monoanion [FeF4(H2O)2]⁻ in water solution, octahedral, S = 5/2
functional: ωB97M-V/SMD//B3LYP-D4 with no outer waters
lowest Fe–F Wiberg bond index: 0.34
max. WBI(Fe–F): 0.38
Wiberg index of the iron–water bond: 0.14